compound; symmetry; theory; remark; hole eff. mass (directional harmonic avg.) [m₀]
Y3MoO6; #148; GAM; doubtful; 5.871
HfZr2O6; #162; mBJ; -; 1.408